First-principles data

With DFT (PBEsol), we obtain for amorphous-phase Ta₇₂Al₁₈N₁₀ (quenched from the melt) (remark: a learned potential made the glass) a typical distance from N to the nearest N of 3.52 Å, a typical distance from N to the nearest Al of 3.35 Å, a typical distance from N to the nearest Ta of 2.09 Å, a typical distance from Al to the nearest Al of 2.68 Å, a typical distance from Al to the nearest Ta of 2.66 Å and a typical distance from Ta to the nearest Ta of 2.73 Å. Calculations on an In atom (neighbours O at 2.14, 2.16, 2.20, 2.23 and 2.25 Å; H at 1.90 Å; nearest metal Zn at 3.00 Å; 1.9 Å from the defect) at an O vacancy holding one H (charge +1; as H on metal; the missing O was bonded to 2 In and 2 Zn; nearest metals Zn at 1.9 Å, In at 2.0 Å, Zn at 2.3 Å, In at 2.4 Å and Zn at 3.3 Å) in amorphous In-Zn-O with In:Zn = 1:2 with r2SCAN meta-GGA (remark: not checked against measurements; a learned potential made the glass; without the cell's charged background, about 0.2 eV higher per unit of positive charge; with the core hole its sign may differ) yield an initial-state In 1s binding-energy shift (relative to its element's mean in the defect-free film) of -0.19 eV and an initial-state In 1s binding-energy shift (relative to the same atom without the defect) of 0.14 eV.